According to PET-OMat-S (machine-learned potential), tetragonal ZnIrCa2C (space group P4/mmm, no. 123) has a shear modulus (Hill average) of 40.80 GPa, a Young's modulus (Hill average) of 103.1 GPa, an elastic constant C11 of 126.3 GPa, an elastic constant C12 of 6.80 GPa, an elastic constant C13 of 28.30 GPa and an elastic constant C33 of 366.3 GPa.
According to MACE-MPA-0 (machine-learned potential), rhombohedral InIr3B (space group R-3m, no. 166) has a shear modulus (Hill average) of 75.13 GPa, a Young's modulus (Hill average) of 198.8 GPa, an elastic constant C11 of 350.7 GPa, an elastic constant C12 of 169.7 GPa, an elastic constant C13 of 94.83 GPa and an elastic constant C33 of 288.1 GPa.
According to PET-MAD-S 1.6+D3(BJ) (machine-learned potential), triclinic C4H15B11Br6Pb (space group P-1, no. 2) has a shear modulus (Hill average) of 6.05 GPa, a Young's modulus (Hill average) of 15.27 GPa and a Poisson's ratio (Hill average) of 0.263.
At the PET-OMat-S (machine-learned potential) level, ZrNbGaC (space group P3m1) (P3m1 order with 33% unlike pairs) shows a shear modulus (Hill average) of 90.07 GPa, a Young's modulus (Hill average) of 223.9 GPa, a highest zone-centre vibration of the computed cell of 611.8 cm⁻¹, an energy relative to the P-6m2 order with 33% unlike pairs of -5.578 meV/atom, a Poisson's ratio (Hill average) of 0.243 and a longitudinal speed of sound in a polycrystal of 6.164 km/s.
At the PET-OMat-S (machine-learned potential) level, Np2Rh2Al (space group P4/mbm) shows a shear modulus (Hill average) of 24.64 GPa, a Young's modulus (Hill average) of 69.03 GPa, an elastic constant C11 of 139.9 GPa, an elastic constant C12 of 91.68 GPa, an elastic constant C13 of 111.8 GPa and an elastic constant C33 of 143.6 GPa.
At the PET-MAD-S 1.6 (machine-learned potential) level, rhombohedral AlGaIn5Sb7 (space group R3m, no. 160) shows a shear modulus (Hill average) of 24.91 GPa, a Young's modulus (Hill average) of 64.64 GPa, an elastic constant C11 of 85.29 GPa, an elastic constant C12 of 32.34 GPa, an elastic constant C13 of 42.88 GPa and an elastic constant C33 of 72.40 GPa.
According to bond-order (force field), Cd3Zn2Te5 (space group Cm) has a shear modulus (Hill average) of 19.48 GPa, a Young's modulus (Hill average) of 50.82 GPa, a Poisson's ratio (Hill average) of 0.305, a longitudinal speed of sound in a polycrystal of 3.433 km/s, a transverse speed of sound in a polycrystal of 1.819 km/s and an elastic Debye temperature of 192.3 K.
At the BEEF-vdW level, trigonal SnSb4Se7 (space group P-3m1, no. 164) shows a shear modulus (Hill average) of 11.47 GPa, a Young's modulus (Hill average) of 27.83 GPa, an elastic constant C11 of 67.95 GPa, an elastic constant C12 of 18.08 GPa and an elastic constant C13 of 5.82 GPa.
According to DFT (r2SCAN), cubic UAs (space group Pm-3m, no. 221) (remark: doubtful) has a shear modulus (Hill average) of 38.91 GPa, a Young's modulus (Hill average) of 103.8 GPa, an elastic constant C11 of 193.9 GPa, an elastic constant C12 of 59.61 GPa, an elastic constant C44 of 26.56 GPa and a Poisson's ratio (Hill average) of 0.334.
According to SevenNet-l3i5 (machine-learned potential), monoclinic AlV2O6 (space group C2/m, no. 12) (remark: doubtful: it relaxed to a cell whose proportions differ from the given one's by over 8%) has a shear modulus (Hill average) of 17.86 GPa, a Young's modulus (Hill average) of 42.99 GPa, a Poisson's ratio (Hill average) of 0.204, a longitudinal speed of sound in a polycrystal of 3.974 km/s, a transverse speed of sound in a polycrystal of 2.424 km/s and an elastic Debye temperature of 333.5 K.
At the DFT (r2SCAN) level, orthorhombic NbTaGa2O8 (space group Cmmm, no. 65) (at p = 6 GPa) shows a shear modulus (Hill average) of 107.7 GPa, a Young's modulus (Hill average) of 282.4 GPa, a Poisson's ratio (Hill average) of 0.312, a longitudinal speed of sound in a polycrystal of 7.476 km/s and a transverse speed of sound in a polycrystal of 3.910 km/s.
According to MACE-MPA-0 (machine-learned potential), orthorhombic InZn5Sc2 (space group Amm2, no. 38) has a shear modulus (Hill average) of 22.37 GPa, a Young's modulus (Hill average) of 60.16 GPa, a Poisson's ratio (Hill average) of 0.344, a longitudinal speed of sound in a polycrystal of 3.882 km/s, a transverse speed of sound in a polycrystal of 1.890 km/s and an elastic Debye temperature of 243.0 K.